DFT results

DFT-HSE06 run on Ba4SnPbBi5 in Pm, #6 finished: formation energy = -0.7 eV/atom
DFT-r2SCAN run on Ti5RuFe4 in P4/mmm finished: formation energy = -0.3 eV/atom
DFT-PBEsol run on Ge4N4SO in Cm, #8 finished: formation energy = -0.4 eV/atom
DFT-PBEsol run on ScIn2N3 in P3m1, #156 finished: formation energy = -0.6 eV/atom
MS1 run on CuSiP2 in I-42d, #122 finished: formation energy = -0.1 eV/atom
PET-MAD-S 1.6 (machine-learned potential) run on TiCu3AgAl in Amm2, #38 finished: formation energy = -0.1 eV/atom
DFT-HSE06 run on Mg4TaNbO9 in P3c1, #158 finished: formation energy = -2.9 eV/atom
r2SCAN+SOC run on BaPtGa2 in R-3m, #166 finished: formation energy = -0.7 eV/atom
r2SCAN+rVV10 run on tungsten dioxydichloride in Cc, #9, 2D slab, 1-layer-thick film finished: formation energy = -1.8 eV/atom
DFT-HSE06 run on Cr2ZrS4 in C2/m (remark: doubtful: it includes the strain energy of another functional's geometry) finished: formation energy = -1.2 eV/atom
DFT-PBEsol run on Ca3TaNb3N8 in R-3m, #166 finished: formation energy = -1.3 eV/atom
MACE-MPA-0 (machine-learned potential) run on HfZrTa4Al2C8 in P1 finished: formation energy = -0.4 eV/atom
r2SCAN+rVV10 run on Zr3Ni4Ge2Si2 in Immm, #71 finished: formation energy = -0.9 eV/atom
DFT-PBEsol run on FrRbK2Cl4 in P2/m, #10 finished: formation energy = -1.9 eV/atom
MS2 run on niobium diboride in P6_3/mmc, #194 (remark: doubtful: it includes the strain energy of another functional's geometry) finished: formation energy = -0.6 eV/atom [measured: NbB2 (P6/mmm): formation enthalpy -60 kcal/mol (298 K)]
optB88-vdW run on CaRhZn2 in Cmcm, #63 (remark: doubtful: it includes the strain energy of another functional's geometry) finished: formation energy = -0.5 eV/atom